Task: estimate the r²SCAN+U result for CaFe2(HPO4)(PO4)2 in P21/c.
Answer: EFG tensor eigenvalue V$_{zz}$ for Ca 2.49 ×10²¹ V/m², EFG asymmetry parameter η at the Ca site 0.40, abs(C$_Q$) for Ca 2.45 MHz, frequency of the uppermost Ca NQR line 0.517 MHz, EFG tensor eigenvalue V$_{zz}$ for H 3.38 ×10²¹ V/m² and EFG asymmetry parameter η at the H site 0.11

Q: What does r²SCAN shifted to the HSE06 gap give for RbOsF$_6$ in R$\bar{3}$, rhombohedral?
A: The ordinary-ray index of refraction at a wavelength of 589 nm is 1.60 and the refractive index for 589 nm light polarised parallel to the c-axis is 1.61.

Q: What does r²SCAN+U give for PbCuCoF$_6$ in C2/c, monoclinic?
A: The density of states effective mass for electrons is 30 m₀, the conduction-band effective DOS at 300 K is 4e+21 per cm³, the spacing of the two lowest conduction bands in the spin channel of the CBM is 0.00 eV, the hole effective mass is 29 m₀, the density of states effective mass of holes is 15 m₀ and the valence band effective density of states N$_v$ at 300 K is 1.4e+21 per cm³.

Q: What does DFT (r2SCAN) give for Sr$_3$AgAu$_3$ in C2/m, monoclinic?
A: The ⟨V$_{Bader}$⟩(Sr) is 20.8 Å³, the ⟨V$_{Bader}$⟩(Ag) is 25.4 Å³ and the ⟨V$_{Bader}$⟩(Au) is 35.5 Å³.

Task: estimate the DFT (r2SCAN) result for Ti$_2$WSi$_2$ in P4/mbm, tetragonal.
Answer: wavelength of the reflectance dip 460 nm and reflectivity at the dip wavelength 47 %

Q: What does DFT (r2SCAN) give for AuInAs$_2$ in P2/m, monoclinic?
A: The Au 5d contribution to N(E$_F$) in states per eV per Au atom is 0.14, the In 5s contribution to N(E$_F$) in states per eV per In atom is 0.11, the In 5p contribution to N(E$_F$) in states per eV per In atom is 0.42, the As 4s contribution to N(E$_F$) in states per eV per As atom is 0.048 and the As 4p contribution to N(E$_F$) in states per eV per As atom is 0.32.

Q: What does DFT (r2SCAN) give for Hf$_7$B$_4$C$_4$ in Immm, orthorhombic?
A: The imaginary dielectric function ε$_2$ (interband only) at 3 eV is 18 and the imaginary dielectric function ε$_2$ (interband only) at 5 eV is 8.0.

Q: What does DFT (r2SCAN) give for MnAl$_2$ in C2/c, monoclinic?
A: The rigidity modulus is 72.2 GPa, the Young's modulus E is 173 GPa, the Poisson ratio (ν) is 0.20, the ρ is 4.27 g cm⁻³, the hydrostatic bulk modulus is 95.8 GPa and the universal anisotropy index A^U is 0.59.

Q: What does DFT (r2SCAN) give for NiAu$_2$Sn$_2$ in I4$_1$/amd, tetragonal?
A: The absorption cross section per particle volume (C$_{abs}$/V) for a small sphere immersed in water, 400 to 700 nm is 17 μm²/μm³ and the absorption cross section per particle volume (C$_{abs}$/V) for a small sphere immersed in water, 700 to 1350 nm is 3.2 μm²/μm³.

Q: What does r²SCAN+rVV10 give for C3H4BrN3O3Pb in Pna21?
A: The nearest-neighbour bond length d(O–H) is 0.97 Å, the nearest-neighbour bond length d(N–H) is 1.03 Å, the nearest-neighbour bond length d(C–H) is 1.08 Å, the nearest-neighbour bond length d(C–O) is 1.25 Å, the nearest-neighbour bond length d(C–N) is 1.32 Å and the nearest-neighbour bond length d(H–Br) is 2.58 Å.

Task: estimate the r²SCAN shifted to the HSE06 gap result for CdMnS2 in P3m1.
Answer: ordinary-ray index of refraction at a wavelength of 589 nm 2.39 and refractive index for 589 nm light polarised parallel to the c-axis 2.43

Task: estimate the DFT (r2SCAN) result for Y$_2$IrGe$_2$ in P4/mbm, tetragonal.
Answer: density of states at the Fermi level 0.46 per eV per atom

Q: What does DFT (r2SCAN) give for Sr$_4$YMg$_5$ in P4/mmm, tetragonal?
A: The EFG tensor eigenvalue V$_{zz}$ for Y is 4.84 ×10²¹ V/m² and the EFG asymmetry parameter η at the Y site is 0.00.

Q: What does DFT (r2SCAN) give for Sc$_2$ZrGa$_4$ in I4/mmm, tetragonal?
A: The occupation n_3d per Sc atom is 1.9, the mean energy of the filled scandium 3d states measured from the Fermi level is -1.88 eV, the occupation n_4d per Zr atom is 2.9, the mean energy of the filled zirconium 4d states measured from the Fermi level is -1.43 eV, the occupation n_4s per Ga atom is 1.1 and the mean energy of the filled gallium 4s states measured from the Fermi level is -6.62 eV.

Task: estimate the DFT (r2SCAN) result for YCoIn$_4$ in Pmma, orthorhombic.
Answer: EFG tensor eigenvalue V$_{zz}$ for Y 5.58 ×10²¹ V/m², EFG asymmetry parameter η at the Y site 0.63, EFG tensor eigenvalue V$_{zz}$ for Co -1.72 ×10²¹ V/m², EFG asymmetry parameter η at the Co site 0.29, abs(C$_Q$) for Co 17.5 MHz and frequency of the uppermost Co NQR line 3.72 MHz

Q: What does DFT (r2SCAN) give for 99Ru Mössbauer spectroscopy of SrRuIn$_4$ in Pmma, orthorhombic?
A: The δ$_{IS}$ (Ru, rel. to Ru metal) is -0.57 mm/s, the e²qQ for Ru is 0.16 mm/s, the EFG tensor eigenvalue V$_{zz}$ for Ru is 2.03 ×10²¹ V/m² and the EFG asymmetry parameter η at the Ru site is 0.92.

Q: What does hybrid DFT (HSE06) give for BaErCuS$_3$ in Cmcm, orthorhombic (remark: 4f levels left out)?
A: The theoretical smallest direct gap is 2.33 eV.

Task: estimate the DFT (r2SCAN) result for Li2CeCu2S4 in #12.
Answer: abs(C$_Q$) for Cu 2.86 MHz and frequency of the uppermost Cu NQR line 1.45 MHz

Q: What does DFT (r2SCAN) give for Hf3NiZn2Al3 in P-62m?
A: The occupation n_5d per Hf atom is 3.3, the mean energy of the filled hafnium 5d states measured from the Fermi level is -2.42 eV, the occupation n_3d per Ni atom is 8.8, the mean energy of the filled nickel 3d states measured from the Fermi level is -2.79 eV, the occupation n_3d per Zn atom is 9.9 and the mean energy of the filled zinc 3d states measured from the Fermi level is -7.84 eV.

Q: What does DFT (r2SCAN) give for BaZn2Sn2 in P4/nmm?
A: The mean net atomic charge of Ba from Bader analysis is 1.25 e, the mean net atomic charge of Zn from Bader analysis is -0.09 e and the mean net atomic charge of Sn from Bader analysis is -0.54 e.

Q: What does r²SCAN+U give for SrCaFe(PO$_4$)$_2$ in P$\bar{1}$, triclinic?
A: The bulk modulus K is 83 GPa.

Task: estimate the DFT (r2SCAN) result for AgPtAuO$_4$ in Imma, orthorhombic.
Answer: imaginary dielectric function ε$_2$ (interband only) at 3 eV 8.1 and imaginary dielectric function ε$_2$ (interband only) at 5 eV 4.8

Q: What does DFT (r2SCAN) give for CaAu$_4$Zn$_9$ in I4/mcm, tetragonal?
A: The density of states at the Fermi level is 0.33 per eV per atom.

Q: What does r²SCAN+U give for BaSrYWO6 in P2?
A: The E$_{form}$ is -3.14 eV per atom.